Simulation summary

Formula & Functional & Remark & Log10 of an upper bound on the rate constant in cm³ molecule⁻¹ s⁻¹ (100 °C, high-pressure limit) & Log10 of an upper bound on the rate constant in cm³ molecule⁻¹ s⁻¹ (200 °C, high-pressure limit) & Log10 of an upper bound on the rate constant in cm³ molecule⁻¹ s⁻¹ (300 °C, high-pressure limit) & Log10 of an upper bound on the rate constant in cm³ molecule⁻¹ s⁻¹ (400 °C, high-pressure limit) \\
\hline
gas-phase abstraction from SiH$_2$I$_2$ by CH$_3$ to form SiH$_2$I and CH$_3$I & collision-limit rate theory on CCSD(T)//ωB97X-D3(BJ) & this method's rates of abstraction were about tenfold off measurements; no saddle was found, and the real rate may be far lower; a second search found a slower path, over a saddle & -18.1 & -16.1 & -14.8 & -13.9 \\